Simulation summary

PbN3Br in P21/m, in the PbN3Cl lattice / MS1 / onset of the high-absorption region (α ≥ 10/μm): 3.190 eV / reflectance (589 nm): 21.00 % / optical constant n at 589 nm: 2.692 / absorption index k at 589 nm: 0.000 / optical constant n at 193 nm: 1.581 / absorption index k at 193 nm: 1.774
CaN6 in Fddd, ε_biax = -3.6% in the (100) plane / B3PW91 / calculated energy gap: 4.9 eV
CaCoF6 in R-3m / r2SCAN meta-GGA / net spin moment: 0.6 μB/atom
Mn3NbZn8 in P3m1, under an applied pressure of 5 GPa / DFT (PBEsol) / cell volume per atom: 13 Å3/atom
Ba3HfTiMnO9 in P3m1 / DD-r²SCANH / maximum site-projected spin moment: 2.931 Bohr magnetons
In2GaBSb4 in I-42m / r2SCAN meta-GGA / shear modulus (VRH average): 31.10 GPa / Hill-averaged Young's modulus: 78.36 GPa / C11: 82.26 GPa / C12: 38.21 GPa / C13: 39.94 GPa / C33: 89.14 GPa
Ta3Y2S6 in R32 / HSE06 hybrid DFT / calculated energy gap: 0.0 eV
CdAlInS2Te2 in C2 / DFT (PBEsol) / average electron effective mass: 0.18 m0
BaPbAl4S8 in P422, ε_biax = +1.5% in the (100) plane / HSE06 hybrid DFT / calculated energy gap: 4.0 eV
Ag3Cu4 in I4/mmm, -3% biaxial strain in the (001) plane, other dimensions held / r2SCAN meta-GGA / average nearest-neighbor distance: 2.540 Å / shortest bond length from Ag to its first coordination sphere: 2.639 Å / distance from silver to the furthest atom in its first coordination sphere: 3.158 Å
HfTi2Cr2N5 in R3m, ε_biax = -2.4% in the (10-10) plane / r2SCAN meta-GGA / cell volume per atom: 9 Å3/atom
SrPtTeO6 in P312 / r2SCAN meta-GGA / bulk modulus K: 108 GPa